HSE06 run on H_i near the a-La₂O₃/a-SiO₂ interface, 4.0 Å into the amorphous La2O3 from interface 1, bonded to 1 O at charge +2, bonded to 2 La at charge -1, Fermi level at the VBM of amorphous La2O3, against H2 molecules (remark: one site in one model; not converged with the cell's size; its depth differs with its charge; not checked against measurements) finished: formation energy of the defect with charge q = +2 = -4.11 eV